Computed values

According to r2SCAN, Y2Ru2Zn (Immm) has a maximum first-shell bond length around zinc of 2.636 angstrom. According to PBEsol, rhombohedral ordered Rb0.5Na0.5SnCl3 (#146) has a volume per atom of 30.7 Å3/atom. At the r2SCAN+D4 level, monoclinic AuCuK2Se2 (#12) (remark: doubtful: it includes the strain energy of another functional's geometry) shows a formation energy from the elements of -0.79 eV/atom. At the PBEsol level, tetragonal Mg5PdSn (#123) shows a formation energy from the elements of -0.34 eV/atom. At the LAK level, monoclinic lanthanum monogermanide (LaGe) (#11) shows a density of states within about 0.4 eV of the Fermi energy of 0.702 states/eV per atom. According to r2SCAN+rVV10, monoclinic C2FeN2SSe (#8) (remark: not the ground state) has a volume per atom of 17.3 Å3/atom. Experiment gives CuOSeY (P4/nmm) an optical gap of 2.58 eV (polycrystal, bulk sample). According to revPBE0, tetragonal CuOSeY (#129) has a theoretical bandgap of 3.19 eV. According to LDA, cubic ordered Na0.5Li1.5O (#224) has an average ε_∞ of 2.917, a direction-averaged n(0) of 1.708 and a birefringence Δn (n_e − n_o) of 0.000. According to r2SCAN, monoclinic RuTa5 (#12) (uniaxial strain ∥ [010]: +3%) has a maximum first-shell bond length around tantalum of 3.341 angstrom and a mean transverse strain ε_trans of -0.976 %. At the PET-OMAD-S (machine-learned potential) level, orthorhombic AgCa6Pt (#38) shows an incompressibility of 26 GPa. According to PBEsol, TaMoRu3Ag3 (P-6m2) has a lowest zone-center optical phonon frequency (negative if imaginary) of -68.26 1/cm. At the PBEsol level, orthorhombic Ir2ScZr (#65) shows a lowest zone-center optical phonon frequency (negative if imaginary) of 36.17 1/cm, an electron-phonon coupling constant λ of 0.416 and an electron mean free path λ (300 K) of 10.96 nm. At the HSE06 level, tetragonal KLiRbTe4V (#82) shows a theoretical smallest direct gap of 1.480 eV and an orientationally averaged effective hole mass (harmonic average) of 1.688 m_e. At the r2SCAN level, trigonal HfMoN2 (#149) shows a volume per atom of 10.9 Å3/atom. According to PBEsol, B20 GeRu (+2% strain along [111], no Poisson relaxation) has a lowest zone-center optical phonon frequency (negative if imaginary) of 115.5 1/cm. At the rev-vdW-DF2 level, rhombohedral F6RhTl (#148) (remark: doubtful) shows an orientationally averaged effective hole mass (harmonic average) of 5.354 m_e. According to WC, tetragonal CaCu2Hf (#123) has a density of states within about 0.2 eV of the Fermi energy of 0.799 states/eV per atom and a ⟨v_F⟩ of 3.170 10⁵ m/s. According to HSE06, tetragonal B3CPt8 (#123) has a theoretical bandgap of 0.00 eV. At the HSE06 level, tetragonal ordered Mg0.5Cd0.5Se (#115) ((001) plane strained biaxially by -1.2%) shows a theoretical bandgap of 2.47 eV. At the OFR2 level, hexagonal C2Cr (#191) (using the CrB2 cell parameters) shows a net spin moment of 0.78 μ_B/atom. According to LDA, cubic Fe2InRe (#225) has an elastic Debye temperature θ_D of 238.3 K. At the MS-PBEl level, hexagonal KNaRbSb (#186) (remark: doubtful: the cell isn't fully relaxed) shows a volume per atom of 41.9 Å3/atom. According to r2SCAN, tetragonal AgAsHgO4 (#82) has an orientationally averaged effective hole mass (harmonic average) of 2.349 m_e. At the r2SCAN level, tetragonal AuCuY10 (#139) (using the La10CuAu cell parameters) (remark: without LO-TO splitting) shows a highest phonon wavenumber at q = 0 (without LO–TO splitting) of 143 1/cm. At the r2SCAN+rVV10+SOC level, tetragonal PdV2 (#129) (P = 2 GPa) shows a volume per atom of 13.5 Å3/atom. According to WC, NbAuLi (Cmme) (at 3 GPa) has a density of states within about 0.2 eV of the Fermi energy of 0.486 states/eV per atom. According to GFN1-xTB (tight binding), tetragonal GeSi5 (#119) (uniaxial strain ∥ [110]: -1%) has a theoretical smallest direct gap of 0.470 eV. According to PBEsol, tetragonal AlRuTi (#107) (+2.25% [110]/[001] shear strain) has a density of states within about 0.2 eV of the Fermi energy of 1.052 states/eV per atom, a ⟨v_F⟩ of 1.883 10⁵ m/s, a spin polarisation in the vicinity of the Fermi level of -5.13 %, a largest atomic spin magnetic moment of 0.346 μ_B, an E(ε) − E(0) of 2.282 meV per atom and a stress in shear of 2.123 GPa. At the HSE06+D3(BJ) level, monoclinic ordered TaSe0.75S1.25 (#8) shows a density of states within about 0.4 eV of the Fermi energy of 0.351 states/eV per atom. At the GAM level, tetragonal Ba2BrLuO3 (#129) shows an electron band mass of 0.69 m_e. At the PBEsol level, tetragonal AgBiF4 (#123) shows a theoretical smallest direct gap of 1.917 eV. According to HSE06, trigonal Ge3SeTe2 (#156) ((0001) plane strained biaxially by -1.2%) has a volume per atom of 25.8 Å3/atom.